Computed values

[r²SCAN] orthorhombic Ag4Cu (100) in Cmcm, 7.9 Å thin film (remark: doubtful): density of states within about 0.2 eV of the Fermi level = 0.241 states/eV per atom
[HSE] Rh6NiAl5 in Cmmm, In substituting for Al (site 1 of 3), 1 in 15: density of states within about 0.4 eV of the Fermi level = 0.140 states/eV per atom, spin polarisation near the Fermi level = -10.07 %, net spin moment of the cell = 5.425 μB, largest spin moment on one atom = 1.412 μB
[r²SCAN] Nb3GaC in Cmcm, neutral Nb vacancy (15-fold site), 30-atom cell: largest shift of a host atom = 0.214 Å
[GGA-PBEsol] tetragonal Cd5Se3Te2 (100) in I-4m2, 6.6 Å thin film: surface energy = 0.33 J/m²
[HSE] rhombohedral Sr2AsI (11-20) in R-3m, 9.1 Å thin film: surface energy = 0.62 J/m²
[MEAM (force field)] tetragonal Mo5Pt4 in I4/mmm: shear modulus (Hill average) = 97.30 GPa, Young's modulus (Hill average) = 261.4 GPa, elastic constant C11 = 436.6 GPa, elastic constant C12 = 153.8 GPa, elastic constant C13 = 244.0 GPa, elastic constant C33 = 343.9 GPa
[r2SCAN+rVV10] Cr2Rh3Pt4 in C2/m, (001) surface, 7.6 Å film (remark: not the ground state; doubtful): density of states within about 0.2 eV of the Fermi level = 1.165 states/eV per atom, spin polarisation near the Fermi level = 44.85 %, largest spin moment on one atom = 3.214 μB
[r²SCAN] triclinic Ge3Si11C2 in P1: lattice constant a = 3.654 Å, lattice constant b = 6.386 Å, lattice constant c = 12.71 Å